First-principles data

orthorhombic ordered LaZnSi₀.₇₅Ge₀.₂₅ (space group #44) / DFT (LDA) (remark: doubtful: it includes the strain energy of another functional's geometry) / ΔH_mix relative to LaZnSi (P63/mmc) and LaZnGe (P63/mmc) -0.167 meV/atom